DFT results

| crystal | symmetry | case | method | remark | result |
|---|---|---|---|---|---|
| interstitial Sn in amorphous Ta2O5 | - | charge +4, Fermi level at mid-gap, mean over cells' lowest sites | HSE06 on r²SCAN geometries | not checked against measurements; a learned potential made the glass | dissolution energy with respect to a free Sn atom -4.30 eV |
| amorphous InGaZnO_x (In/Ga/Zn molar ratio 1/3/2) | - | Zn atom (neighbours O at 1.93, 2.04, 2.04 and 2.13 Å; nearest metal In at 2.97 Å; 3.3 Å from the defect) at an O vacancy holding one H (charge 0; as H on metal; the missing O was bonded to 1 In and 2 Ga; nearest metals Ga at 1.8 Å, Ga at 2.0 Å, In at 2.4 Å, Zn at 3.3 Å and In at 3.6 Å) | HSE06 on r²SCAN geometries | not checked against measurements; a learned potential made the glass; the isotropic part lacks core polarization; this form is never the stable one in HSE06 | ⁶⁷Zn Fermi contact coupling constant 27.5 MHz; principal ⁶⁷Zn HFCC (smallest in magnitude) 26.0 MHz; ⁶⁷Zn hyperfine principal value (intermediate in magnitude) 26.5 MHz; principal ⁶⁷Zn hyperfine coupling constant of largest magnitude 30.1 MHz |
| H3O⁺-assisted hydrolysis of the Ge–N bond of GeF3-NHGe(OH)3 (a model cluster for the oxidized germanium nitride surface) in water | - | 3 further explicit waters, etchant at 1 mol/L, associative path | ωB97M-V/SMD//B3LYP-D4 | this method missed its lab check; probably too high, as the hydronium must stay beside the bond | relative Gibbs energy of the pre-reactive complex (25 °C, separated reactants as zero) 33.2 kJ mol⁻¹; G(first intermediate, adduct) − G(separated reactants) at 25 °C 23.6 kJ mol⁻¹; Gibbs energy ΔG of transition state 2 (transfer of hydrogen) relative to the infinitely separated reactants at 25 °C 26.6 kJ mol⁻¹; second-intermediate free energy referenced to the free reactants (adduct, 25 °C) 1.7 kJ mol⁻¹; ΔG(separated reactants → adduct IM3) at 25 °C -5.9 kJ mol⁻¹; relative Gibbs energy of TS4 (Ge-O bond forming, 25 °C, separated reactants = 0) 2.9 kJ mol⁻¹ |
| gas-phase reaction RhCl(PF3)2 → RhCl(PF3) + PF3 | - | - | a collision-limit estimate on ωB97M-V//PBE0-D3(BJ) | not checked against measurements; unsure, as CCSD(T) disagrees; spin-orbit coupling is treated only roughly; a ground state's spin is unsure | upper limit of log10 k∞ (k∞ in s⁻¹) at 200 °C -0.7; upper limit of log10 k∞ (k∞ in s⁻¹) at 300 °C 2.9 |
| amorphous InGaZnO_x (In/Ga/Zn molar ratio 1/4/1) | - | O atom (neighbours Ga at 1.81 Å (which has 4 O), Ga at 1.92 Å (6 O), Ga at 1.94 Å (5 O)), defect-free, quenched sample 4, 1 eV broadening, energy scale calibrated to ZnO's measured peak | LAK with a full core hole on r²SCAN geometries | such values missed their lab check; a learned potential made the glass | oxygen K-edge XAS onset (0.25 Mb cross-section threshold) 532.84 eV; center of gravity of the O K-edge absorption from 528 to 548 eV 538.97 eV; photon energy of the 1st of 2 absorption maxima at the oxygen K edge 534.9 eV; O K-edge NEXAFS peak energy (2nd peak out of 2) 541.8 eV |
| β-Si3N4 | P63/m | vanadium (V, which isn't a vacancy) on Si's site, charge -1, spin 1, about Cs symmetry, nucleus: V with 4 N at 1.88 to 1.94 Å, part of the defect and with the most spin | HSE06 hybrid DFT | transition-metal guests' couplings missed their lab check; the orbital term is left out, and may be large | A(⁵¹V) principal value (smallest in magnitude) -60.7 MHz; middle ⁵¹V HFC tensor eigenvalue (sorted by absolute value) -95.2 MHz; principal ⁵¹V hyperfine coupling constant of largest magnitude -131 MHz; core part of the ⁵¹V Fermi-contact hyperfine constant AFC -224 MHz |
| F penetration into NiSi(111) (Ni/Si termination) | - | axes b < a < c, the most weakly bound atom of an adsorbed layer of 10.4 F atoms/nm² (8 per cell), with the others left on the surface, from its most stable site on the surface to that up to 2.15 Å deep | BEEF-vdW on rescaled rev-vdW-DF2 geometries | not checked against measurements; metastable, as a structure with a displaced host atom lies lower; the saddle leads to a state with another adatom moved | Ea (overall, without ZPE) 3.32 eV |
| interstitial Ta in amorphous SiO2 | - | Fermi level at mid-gap | r²SCAN+rVV10 on r²SCAN geometries | not checked against measurements; a learned potential made the glass | energetically favoured charge state 1 e |
| amorphous Ga-Zn oxide (Ga:Zn = 1:2) | - | H atom (neighbours Ga at 1.59 Å (which has 4 O), Ga at 2.11 Å (4 O); nearest O at 2.52 and 2.62 Å) at an O vacancy holding two H (charge +2; as one H on metal and a hydroxyl; the missing O was bonded to 2 Ga and 1 Zn; nearest metals Ga at 1.9 Å, Ga at 1.9 Å, Ga at 2.9 Å, Zn at 3.0 Å and Zn at 3.3 Å) | HSE06 on r²SCAN geometries | such values missed their lab check, which had only other elements; a learned potential made the glass | NQCC C_Q for ²H 0.083 MHz; asymmetry parameter of the nuclear quadrupole interaction 0.06 |
| Ti(OiPr)4 adsorbed on hydroxylated β-Ga2O3(010), with 5.8 terminal OH and 5.8 bridging OH per nm² | - | coverage 0.49 per nm², intact | ωB97M-V//r²SCAN+rVV10 | not checked against measurements | Ead (negative values indicate attraction to the surface) -1.99 eV |
| amorphous HfSiO4 | - | reaction Si-O + NH3 → Si-NH2 + H-O of one molecule with one Si-O bond, at one 1.62 Å bond picked as typical, with the attacked Si bonded to 4 O, and the leaving O to 2 Si at an angle of 133° to the bond | rev-vdW-DF2 on r²SCAN+rVV10 geometries | the same calculation in r2SCAN+rVV10 missed its lab check on reaction energies; a learned potential made the glass; other bonds change too; the search is unsure in glasses with a metal; the search may have missed a lower form | energy of reaction from the separated gas molecule and glass, negative when energetically favored -0.50 eV |
| amorphous InGaZnO_x (In/Ga/Zn molar ratio 5/1/6) | - | Zn atom (bonded to 4 O at 1.92 to 2.25 Å), defect-free, quenched sample 7 | LAK on r²SCAN geometries | such values missed their lab check; a learned potential made the glass | ⁶⁷Zn C_Q -32.8 MHz |
| α-Al2O3 | R-3c, rhombohedral | Pt_i center, charge +1, spin 1/2, about C1 symmetry, nucleus: O with 4 Al at 1.86 to 1.99 Å, 2.48 Å from the atom with the most spin | DD-PBE0 on HSE06 geometries | - | ¹⁷O isotropic hyperfine coupling constant 9.22 MHz; axial component of the ¹⁷O hyperfine tensor, (A∥ − A_iso)/2 1.03 MHz; electric quadrupole interaction constant eQV_zz/h of O-17 2.96 MHz; Voronoi atomic spin population ρ -0.010 electrons |
| O3 adsorbed on bare Re(0001) | - | coverage 0.95 per nm², intact | r²SCAN+rVV10 | this method missed its lab check; at best metastable, as a reacted form is lower in r2SCAN+rVV10 | Ead (negative values indicate attraction to the surface) -3.79 eV |
| cubic GaP | F-43m, cubic | H_i at the Ga-terminated core of the Lomer dislocation, Burgers vector 1/2⟨110⟩, line along ⟨110⟩, glide plane (001), core structure: 5/7 ring, one defect per 15.4 Å of line | r2SCAN meta-GGA | this method missed its lab check in Si; includes the potential of a charged line, which depends on the cell; the crystal between the cell's cores is strongly sheared | binding energy to the dislocation (positive = attractive) at a Fermi level 0.34 eV above the VBM 1.68 eV; binding energy to the dislocation (positive = attractive) at a Fermi level 1.14 eV above the VBM 1.46 eV |
| amorphous InGaZnO_x (In/Ga/Zn molar ratio 2/2/1) | - | O atom (neighbours Ga at 1.80 Å (which has 4 O), Ga at 1.88 Å (4 O), In at 2.14 Å (5 O)), defect-free, quenched sample 6, 1 eV broadening, energy scale calibrated to ZnO's measured peak | r²SCAN with a full core hole | not checked against measurements; a learned potential made the glass | O K-edge XAS peak cross-section (1st of 4 peaks) 1.01 Mb; peak absorption cross section at the oxygen K edge (2nd peak out of 4) 1.22 Mb; O K-edge XANES peak cross-section (peak 3 of 4) 0.38 Mb; oxygen K-edge X-ray absorption cross section at peak 4 of 4 0.37 Mb |
| Co(CO)4 adsorbate on Si-terminated CoSi2(111) bearing 8.1 Cl atoms nm⁻² | - | 1.12 nm² cell | RPBE//rev-vdW-DF2 | the same calculation in rev-vdW-DF2 missed its lab check on clean surfaces; the surface itself rearranges; it binds differently on the clean surface | change in adsorption energy relative to the clean surface (positive = weaker binding) 0.75 eV |
| m-HfO2 | - | V_O–W_Hf, charge +1, spin 1/2, on the O site with 4 Hf at a mean 2.20 Å, about C1 symmetry, nucleus: Hf with 7 O at 2.03 to 2.25 Å, 3.34 Å from the atom with the most spin | DD-PBE0 on HSE06 geometries | - | Voronoi atomic spin population ρ 0.001 electrons |
| otherwise H-covered 2×1 surface of diamond(001) | - | reaction H(g) + SiH3* → SiH2* + H2(g) (abstraction by a radical) at a surface C atom, a neighbouring C bears H, 1.01 nm² cell | HSE06-D3(BJ)//r²SCAN+rVV10 | r2SCAN+rVV10 missed its lab check on barriers; no saddle was found | overall reaction barrier, maximum energy rise from any state to a subsequent state, including product desorption 0.07 eV |
| amorphous InGaZnO_x (In/Ga/Zn molar ratio 1/2/1) | - | O atom (of a hydroxyl; neighbours Ga at 1.89 Å (which has 5 O), Zn at 2.00 Å (4 O); H at 0.976 Å; 0.98 Å from the defect) at interstitial H (charge +1; as a hydroxyl; nearest metals Ga at 2.4 Å, Zn at 2.6 Å, Ga at 2.7 Å, Ga at 3.3 Å and In at 3.4 Å) | LAK ΔSCF on r²SCAN geometries | a learned potential made the glass; without the cell's charged background, about 0.2 eV higher per unit of positive charge | O 1s core-level shift (CLS) from the mean O binding energy in the pristine film 2.11 eV |
| tetragonal TiAl | P4/mmm, tetragonal | free-standing wire, 1.14 nm across and running along [110],, indices of the four-atom cell, 18 atoms per repeat, as Al9Ti9 | r2SCAN meta-GGA | magnetic here, unlike the bulk, perhaps spuriously | mean relative bond-length change Δd/d0 on relaxing the ideal bulk-truncated structure -0.9 %; maximum wire width measured from nucleus to nucleus 10.8 angstrom |
| aqueous [Hg(C5H7O2)(H2O)3]⁺ | - | roughly seesaw, singlet, ligand bound by 1 C; ligand, in any protonation state: acetylacetonate | ωB97M-V/SMD//B3LYP-D4 with no outer waters | - | q_IAO(Hg) 1.32 e; intrinsic atomic orbital charge on the acetylacetonate ligand -0.52 e; mean IAO fragment charge per aquo ligand 0.07 e; IAO partial charge of the most positively charged hydrogen atom 0.448 e |
| V_O–2F complex near the interface of a-HfO2 on a-InGa3Zn2O8 | - | 5.8 Å into the amorphous HfO2 from interface 1 | HSE06 hybrid DFT | one site in one model; a lower structure may be missing; not checked against measurements | EB (bound if positive) relative to 2 separate interstitial F atoms at 4.0 Å in a-HfO2, for EF = E_VBM(a-InGa3Zn2O8) 1.64 eV; Eb (positive = bound) vs. 2 isolated interstitial F atoms 4.0 Å into a-HfO2, EF at midgap of a-InGa3Zn2O8 1.64 eV |
| 1L In2Se2Te (α-In2Se3 prototype, bottom→top Se-In-Se-In-Te) | - | the polar form is the one with its fourfold metal below, in a form with sixfold metals and the middle anion centred (AbCaB), on its own relaxed lattice | r2SCAN meta-GGA | not checked against measurements | energy relative to the polar form 205.66 meV per 5-atom cell |
| P-4m2 phase of Si3Ge with beryllium substituted for 2.08% of its silicon atoms (7.5×10²⁰ dopants per cm³) | - | ordered alloy, periodic array of neutral dopants, site beside 2 Si and 2 Ge, at the undoped r2SCAN lattice, site symmetry mm2, no spin-orbit coupling | r2SCAN meta-GGA | not checked against measurements; another form is close in energy, and other methods may prefer it | doping-induced valence band edge shift (aligned at the host cores) 0.181 eV; remaining spectral weight at the top of the valence band 95 %; Be character at the top of the valence band 3.1 %; doping-induced conduction band edge shift (aligned at the host cores) 0.098 eV; retained spectral weight at the conduction band minimum (CBM) 98 %; percentage contribution of beryllium to the conduction band minimum (CBM) 0.8 % |
| Al(CH3CH(CH2)CH3)3 adsorbed on Al/Sc-terminated Al3Sc(111) precovered with 2.5 (Cp) per nm² | - | 2.03 nm² cell | optB88-vdW//rev-vdW-DF2 | the same calculation in rev-vdW-DF2 missed its lab check on clean surfaces | adsorption energy, with more negative values meaning stronger binding -1.49 eV |
| diamond cubic Si | Fd-3m | Sb on Si's site next to interstitial Si, net spin 1 μB at charge +2 and 0 μB at charge +1 | DD-r²SCAN | it has rearranged away from the named sites; the pair isn't bound at some charges; such values missed their lab check | E_rel (q = +2, from the q = +1 geometry) 0.19 eV; electron–phonon coupling strength (Huang–Rhys factor) in charge state +2, from the geometry of charge state +1 9.6; effective harmonic phonon energy of the q = +2 potential energy curve in the +2/+1 configuration coordinate diagram 20 meV; E_rel (q = +1, from the q = +2 geometry) 0.16 eV; electron–phonon coupling strength (Huang–Rhys factor) in charge state +1, from the geometry of charge state +2 9.0; effective harmonic phonon energy of the q = +1 potential energy curve in the +2/+1 configuration coordinate diagram 18 meV |
| AlSb (F-43m) at a substitutional C doping level of 5.4×10²⁰ cm⁻³ (Al-site dopant fraction x = 3.12%) | - | periodic array of neutral dopants, at the undoped r2SCAN+rVV10 lattice, no spin-orbit coupling | HSE06 on r²SCAN geometries | not checked against measurements; a negative gap means that bands overlap | calculated lowest unoccupied minus highest occupied band energy in the doped supercell over the k-point set -0.020 eV |
| wurtzite AlN | P63mc | C on N's site next to Si on Al's site, charge +1, spin 1/2, about Cs symmetry, nucleus: N with 4 Al at 1.87 to 1.93 Å, 3.07 Å from the atom with the most spin | PBEsol on HSE06 geometries | - | ¹⁴N isotropic hyperfine coupling constant 4.71 MHz; nitrogen-14 anisotropic hyperfine parameter (A∥ − a)/2 3.92 MHz; e²Qq/h (¹⁴N) 0.57 MHz; Voronoi atomic spin population ρ 0.075 electrons |
| a regular Si atom (as a self-trapping site) near the interface of La-doped HfO2/SiO2 on Si(001) | - | 0.6 Å into the amorphous HfO2 from interface 2, the first interface of SiO2 with HfO2, at a site bonded to 4 O | HSE06 hybrid DFT | one site in one model | total spin magnetic moment (q = 0) 0.00 μ_B |
| a free-standing (100) film of 6 cation layers cut from rutile (P42/mnm) GeO2 | - | 2×2 cell, with 5 H2O taken up on each face per 51 Å² cell | r²SCAN+rVV10 | not checked against measurements | average nearest-neighbour bond length in cation plane 1 counted inwards from the surface (mean of upper and lower faces) 1.884 angstrom; average nearest-neighbour bond length in cation plane 2 counted inwards from the surface (mean of upper and lower faces) 1.887 angstrom; average nearest-neighbour bond length in cation plane 3 counted inwards from the surface (mean of upper and lower faces) 1.886 angstrom |
| Si2H6 adsorbed on a free monolayer of WSe2 | - | coverage 0.66 per nm², intact | r²SCAN+rVV10 | some Bader basins are ill defined | total Bader charge summed over the adsorbate atoms, net of nuclear charge -0.01 e |